[HSE06] SrPbBr4 (P4/mmm): theoretical energy gap = 3.56 eV
[GLLB-SC] BeHgZnS3 (P3m1, #156): theoretical energy gap = 1.97 eV